Calculated properties

Compound  Symmetry  Functional  Valence spin splitting [meV]  Conduction spin splitting [meV]  Conduction spin splitting coefficient α [eV Å]
BaMgSnAs2  Cmc21  r²SCAN+SOC  2  6  0.09